crystal	space group	theory	remark	ratio of the best direction's lattice thermal conductivity to the worst's at 300 K by the Boltzmann equation in r2SCAN+U	lattice thermal conductivity in r2SCAN+U at 300 K in the worst direction [W/(m K)]	mean lattice thermal conductivity at 300 K by the Boltzmann equation in r2SCAN+U [W/(m K)]
YCr(BO3)2	R-3	Boltzmann equation in r²SCAN+U	without scattering by spins	1.21	10.7	12.19